First-principles data

* wurtzite AlN with Sc on 41.7% of the cation sites, with the dopants confined to every second basal plane, stress-free, Al28Sc20N48 cell, single domain: LDA d33 27.1 pm/V, d31 -10.3 pm/V, d15 -3.7 pm/V, d33,f piezo coefficient of a clamped thin film (c-axis direction) 11.93 pm/V
* wurtzite-type AlN with indium substituted on 4.17% and yttrium on 4.17% of the cation sites, stress-free, Al₄₄In₂Y₂N₄₈ SQS supercell, one configuration, monodomain: r²SCAN (remark: the same calculation in r2SCAN+rVV10 missed its lab check) d33 5.9 pm/V, d31 -2.4 pm/V, d15 -3.0 pm/V, d33,f piezo coefficient of a clamped thin film (c-axis direction) 4.33 pm/V
* hexagonal wurtzite AlN with 4.17% anion-site P doping, monodomain state, Al₄₈P₂N₄₆ cell at its equilibrium lattice parameters: HSE06 (remark: the same calculation in r2SCAN+rVV10 missed its lab check) d33 5.3 pm/V, d31 -2.1 pm/V, d15 -2.6 pm/V, d33,f piezo coefficient of a clamped thin film (c-axis direction) 4.14 pm/V
* hafnium-doped wurtzite Zn₀.₆₇Mg₀.₃₃O (2.08% of the cation sites) with 2.08% compensating cation vacancies, stress-free, Zn₃₀Mg₁₆HfO₄₈ SQS supercell, one configuration, monodomain: r2SCAN+rVV10 (remark: this method missed its lab check) d33 36.3 pm/V, d31 -13.9 pm/V, d15 -9.5 pm/V, d33,f piezo coefficient of a clamped thin film (c-axis direction) 14.40 pm/V
* wurtzite-type AlN with zinc substituted on 8.33% and zirconium on 8.33% of the cation sites, stress-free, Al₄₀Zn₄Zr₄N₄₈ SQS supercell, one configuration, monodomain: r²SCAN (remark: the same calculation in r2SCAN+rVV10 missed its lab check) d33 7.3 pm/V, d31 -2.9 pm/V, d15 -3.0 pm/V, d33,f piezo coefficient of a clamped thin film (c-axis direction) 5.26 pm/V
* wurtzite GaN with Be on 8.33% of the cation sites and Ge on 8.33% of the cation sites, stress-free, one quasi-random Ga40Be4Ge4N48 cell, single domain: HSE06 (remark: the same calculation in r2SCAN+rVV10 missed its lab check) d33 2.2 pm/V, d31 -1.2 pm/V, d15 -2.4 pm/V, d33,f piezo coefficient of a clamped thin film (c-axis direction) 1.62 pm/V
* wurtzite-type GaN with beryllium substituted on 16.7% and tin on 16.7% of the cation sites, stress-free, Ga₃₂Be₈Sn₈N₄₈ SQS supercell, one configuration, monodomain: HSE06 (remark: the same calculation in r2SCAN+rVV10 missed its lab check) d33 3.2 pm/V, d31 -1.5 pm/V, d15 -2.6 pm/V, d33,f piezo coefficient of a clamped thin film (c-axis direction) 2.35 pm/V
* wurtzite-type AlN with calcium substituted on 4.17% and hafnium on 4.17% of the cation sites, stress-free, Al₄₄Ca₂Hf₂N₄₈ SQS supercell, one configuration, monodomain: r²SCAN (remark: the same calculation in r2SCAN+rVV10 missed its lab check) d33 7.0 pm/V, d31 -2.8 pm/V, d15 -2.8 pm/V, d33,f piezo coefficient of a clamped thin film (c-axis direction) 5.10 pm/V
* polar orthorhombic (Pca21) Hf0.5Zr0.5O2 with La on 3.12% of the cation sites, Gd on 3.12% of the cation sites and compensating vacancies on 1.56% of the O sites, stress-free, one quasi-random Hf15Zr15LaGdO63 cell, single domain, axis 1 the long one and 3 along the polarization as counted from fluorite: LDA (remark: not checked against measurements) d33 -3.6 pm/V, d31 -0.3 pm/V, d32 -3.1 pm/V, d15 -1.5 pm/V, d24 8.2 pm/V, d33,f piezo coefficient of a clamped thin film (c-axis direction) -4.78 pm/V
* wurtzite Al₀.₈₃Sc₀.₁₇N doped with 16.7% La on the cation sites, stress-free, Al₃₂Sc₈La₈N₄₈ SQS supercell, one configuration, monodomain: HSE06 (remark: the same calculation in r2SCAN+rVV10 missed its lab check) d33 13.5 pm/V, d31 -5.7 pm/V, d15 -7.5 pm/V, d33,f piezo coefficient of a clamped thin film (c-axis direction) 8.03 pm/V
* wurtzite AlN doped with 33.3% Lu on the cation sites, stress-free, Al₃₂Lu₁₆N₄₈ SQS supercell, one configuration, monodomain: HSE06 (remark: the same calculation in r2SCAN+rVV10 missed its lab check) d33 17.5 pm/V, d31 -7.0 pm/V, d15 -3.5 pm/V, d33,f piezo coefficient of a clamped thin film (c-axis direction) 9.63 pm/V
* nonstoichiometric wurtzite-type Zn₀.₆₇Mg₀.₃₃O in which 4.17% of the oxygen positions are left empty and uncompensated, stress-free, Zn₃₂Mg₁₆O₄₆ SQS supercell, one configuration, monodomain: PBEsol (remark: the same calculation in r2SCAN+rVV10 missed its lab check) d33 15.1 pm/V, d31 -6.6 pm/V, d15 -9.3 pm/V, d33,f piezo coefficient of a clamped thin film (c-axis direction) 7.95 pm/V
* polar orthorhombic (Pca21) HfO2 with Zr on 75% of the cation sites, with the dopants filling adjacent cation planes in turn, normal to the polar phase's b axis, stress-free, Zr24Hf8O64 cell, single domain, axis 1 the long one and 3 along the polarization as counted from fluorite: r2SCAN+rVV10 (remark: not checked against measurements) d33 -2.6 pm/V, d31 -2.4 pm/V, d32 -2.7 pm/V, d15 -2.7 pm/V, d24 7.8 pm/V, d33,f piezo coefficient of a clamped thin film (c-axis direction) -4.20 pm/V
* polar o-HfO₂ with 18.8% of the cations replaced by Fe and 4.69% of the O sites left vacant as compensation, cell and ions relaxed to zero stress, single Hf₂₆Fe₆O₆₁ SQS cell, single-domain state, 1 along the long axis, 3 along P measured from the fluorite phase: PBEsol (remark: not checked against measurements; the gap is narrow, which makes responses unsure) d33 -2.8 pm/V, d31 -4.2 pm/V, d32 -2.4 pm/V, d15 -1.5 pm/V, d24 9.4 pm/V, d33,f piezo coefficient of a clamped thin film (c-axis direction) -4.49 pm/V
* wurtzite GaN doped with Sc (33.3% of all cation sites), with the dopants filling adjacent c-planes in sequence, monodomain state, Ga₃₂Sc₁₆N₄₈ cell at its equilibrium lattice parameters: r2SCAN+rVV10 (remark: this method missed its lab check) d33 5.3 pm/V, d31 -2.4 pm/V, d15 -6.4 pm/V, d33,f piezo coefficient of a clamped thin film (c-axis direction) 3.42 pm/V
* Pca2_1 ZrO₂:Ta with 12.5% Ta and 3.12% charge-compensating vacancies, both on the cation sublattice, cell and ions relaxed to zero stress, single Zr₂₇Ta₄O₆₄ SQS cell, single-domain state, 1 along the long axis, 3 along P measured from the fluorite phase: r2SCAN+rVV10 (remark: not checked against measurements) d33 -3.7 pm/V, d31 -3.3 pm/V, d32 -3.0 pm/V, d15 -3.0 pm/V, d24 10.6 pm/V, d33,f piezo coefficient of a clamped thin film (c-axis direction) -5.69 pm/V
* wurtzite AlN with La on 4.17% of the cation sites, stress-free, one quasi-random Al46La2N48 cell, single domain: LDA (remark: the same calculation in r2SCAN+rVV10 missed its lab check) d33 6.8 pm/V, d31 -2.8 pm/V, d15 -4.6 pm/V, d33,f piezo coefficient of a clamped thin film (c-axis direction) 4.95 pm/V
* polar o-Hf₀.₅Zr₀.₅O₂ with 3.12% of the cations replaced by Si, cell and ions relaxed to zero stress, single Zr₁₆Hf₁₅SiO₆₄ SQS cell, single-domain state, 1 along the long axis, 3 along P measured from the fluorite phase: HSE06 (remark: not checked against measurements) d33 -1.0 pm/V, d31 -4.3 pm/V, d32 -2.0 pm/V, d15 -3.0 pm/V, d24 7.2 pm/V, d33,f piezo coefficient of a clamped thin film (c-axis direction) -2.86 pm/V
* wurtzite GaN with Mg on 4.17% of the cation sites and Ge on 4.17% of the cation sites, stress-free, one quasi-random Ga44Mg2Ge2N48 cell, single domain: r2SCAN+rVV10 (remark: this method missed its lab check) d33 2.8 pm/V, d31 -1.5 pm/V, d15 -3.3 pm/V, d33,f piezo coefficient of a clamped thin film (c-axis direction) 2.08 pm/V
* Pca2_1 Hf₀.₅Zr₀.₅O₂:(Al,Ga) with 6.25% Al and 6.25% Ga on the cation sublattice and 3.12% charge-compensating V_O on the O sublattice, cell and ions relaxed to zero stress, single Hf₁₄Zr₁₄Al₂Ga₂O₆₂ SQS cell, single-domain state, 1 along the long axis, 3 along P measured from the fluorite phase: LDA (remark: not checked against measurements) d33 -3.6 pm/V, d31 0.0 pm/V, d32 -2.5 pm/V, d15 -2.3 pm/V, d24 15.5 pm/V, d33,f piezo coefficient of a clamped thin film (c-axis direction) -4.58 pm/V
* polar o-HfO₂ with 6.25% of the cations replaced by Ce, cell and ions relaxed to zero stress, single Hf₃₀Ce₂O₆₄ SQS cell, single-domain state, 1 along the long axis, 3 along P measured from the fluorite phase: PBEsol (remark: not checked against measurements) d33 -2.3 pm/V, d31 -2.5 pm/V, d32 -1.9 pm/V, d15 -2.2 pm/V, d24 7.7 pm/V, d33,f piezo coefficient of a clamped thin film (c-axis direction) -3.74 pm/V
* silicon-doped wurtzite Al₀.₇₅Sc₀.₂₅N (12.5% of the cation sites) with 4.17% compensating cation vacancies, stress-free, Al₂₈Sc₁₂Si₆N₄₈ SQS supercell, one configuration, monodomain: r2SCAN+rVV10 (remark: this method missed its lab check) d33 13.2 pm/V, d31 -4.6 pm/V, d15 -2.2 pm/V, d33,f piezo coefficient of a clamped thin film (c-axis direction) 9.00 pm/V
* wurtzite Al₀.₆₇Sc₀.₃₃N alloyed with Ca at 2.08% of the metal sites and O at 2.08% of the non-metal sites, stress-free, Al₃₁Sc₁₆CaN₄₇O SQS supercell, one configuration, monodomain: r²SCAN (remark: the same calculation in r2SCAN+rVV10 missed its lab check) d33 24.4 pm/V, d31 -8.7 pm/V, d15 -2.4 pm/V, d33,f piezo coefficient of a clamped thin film (c-axis direction) 12.95 pm/V
* wurtzite-type AlN with lithium substituted on 16.7% and phosphorus on 16.7% of the cation sites, stress-free, Al₃₂Li₈P₈N₄₈ SQS supercell, one configuration, monodomain: r2SCAN+rVV10 (remark: this method missed its lab check) d33 8.1 pm/V, d31 -2.3 pm/V, d15 -1.5 pm/V, d33,f piezo coefficient of a clamped thin film (c-axis direction) 6.51 pm/V
* wurtzite-type GaN with zinc substituted on 4.17% and tin on 4.17% of the cation sites, stress-free, Ga₄₄Zn₂Sn₂N₄₈ SQS supercell, one configuration, monodomain: r2SCAN+rVV10 (remark: this method missed its lab check) d33 2.9 pm/V, d31 -1.5 pm/V, d15 -3.5 pm/V, d33,f piezo coefficient of a clamped thin film (c-axis direction) 2.14 pm/V
* Sc,V-codoped polar orthorhombic ZrO₂ (Pca2₁) with 6.25% Sc and 6.25% V on the cation sites, cell and ions relaxed to zero stress, single Zr₂₈Sc₂V₂O₆₄ SQS cell, single-domain state, 1 along the long axis, 3 along P measured from the fluorite phase: LDA (remark: not checked against measurements) d33 -3.6 pm/V, d31 -5.4 pm/V, d32 -4.6 pm/V, d15 8.1 pm/V, d24 10.6 pm/V, d33,f piezo coefficient of a clamped thin film (c-axis direction) -6.62 pm/V
* polar o-Hf₀.₅Zr₀.₅O₂ with 6.25% of the cations replaced by Zn and 3.12% of the O sites left vacant as compensation, cell and ions relaxed to zero stress, single Hf₁₅Zr₁₅Zn₂O₆₂ SQS cell, single-domain state, 1 along the long axis, 3 along P measured from the fluorite phase: PBEsol (remark: not checked against measurements) d33 -1.2 pm/V, d31 -1.4 pm/V, d32 -2.5 pm/V, d15 -0.1 pm/V, d24 10.8 pm/V, d33,f piezo coefficient of a clamped thin film (c-axis direction) -2.43 pm/V
* Ga,Nb-codoped polar orthorhombic HfO₂ (Pca2₁) with 12.5% Ga and 12.5% Nb on the cation sites, cell and ions relaxed to zero stress, single Hf₂₄Ga₄Nb₄O₆₄ SQS cell, single-domain state, 1 along the long axis, 3 along P measured from the fluorite phase: PBEsol (remark: not checked against measurements; uncertain, as one strain is very soft; functionals disagree widely) d33 -1.8 pm/V
* wurtzite AlN with Ca on 16.7% of the cation sites and Sn on 16.7% of the cation sites, stress-free, one quasi-random Al32Ca8Sn8N48 cell, single domain: HSE06 (remark: the same calculation in r2SCAN+rVV10 missed its lab check) d33 7.8 pm/V, d31 -3.5 pm/V, d15 -4.5 pm/V, d33,f piezo coefficient of a clamped thin film (c-axis direction) 5.08 pm/V
* wurtzite-type GaN with strontium substituted on 4.17% and silicon on 4.17% of the cation sites, stress-free, Ga₄₄Sr₂Si₂N₄₈ SQS supercell, one configuration, monodomain: r²SCAN (remark: the same calculation in r2SCAN+rVV10 missed its lab check) d33 2.7 pm/V, d31 -1.4 pm/V, d15 -3.4 pm/V, d33,f piezo coefficient of a clamped thin film (c-axis direction) 1.92 pm/V
* wurtzite BeO doped with 8.33% Zn on the cation sites, stress-free, Be₄₄Zn₄O₄₈ SQS supercell, one configuration, monodomain: PBEsol (remark: not checked against measurements) d33 1.4 pm/V, d31 -0.8 pm/V, d15 -1.0 pm/V, d33,f piezo coefficient of a clamped thin film (c-axis direction) 1.09 pm/V
* polar orthorhombic (Pca21) ZrO2 with Fe on 18.8% of the cation sites and compensating vacancies on 4.69% of the O sites, stress-free, one quasi-random Zr26Fe6O61 cell, single domain, axis 1 the long one and 3 along the polarization as counted from fluorite: r2SCAN+rVV10 (remark: not checked against measurements) d33 -9.5 pm/V, d31 -5.9 pm/V, d32 -7.6 pm/V, d15 0.3 pm/V, d24 19.8 pm/V, d33,f piezo coefficient of a clamped thin film (c-axis direction) -12.41 pm/V